Calculations on an O vacancy with added H near the interface of amorphous HfO2 on amorphous InGa3Zn2O8 (2.0 Å into the amorphous HfO2 from interface 1) with HSE06 (remark: one site in one model; shallow levels aren't counted; the passivant doesn't stay bonded at the defect; includes a wider rearrangement of the stack) yield a stable charge across the gap of amorphous InGa3Zn2O8 of 3 e.

Calculations on interstitial H near the a-Al₂O₃/a-InGa₃Zn₂O₈ interface (0.1 Å into the amorphous InGa3Zn2O8 from interface 2, bonded to 1 O at charge +1, bonded to 1 Ga + 1 In at charge -1) with r2SCAN (remark: one site in one model; shallow levels aren't counted; includes a wider rearrangement of the stack) yield a stable charge across the gap of amorphous InGa3Zn2O8 of 1 e.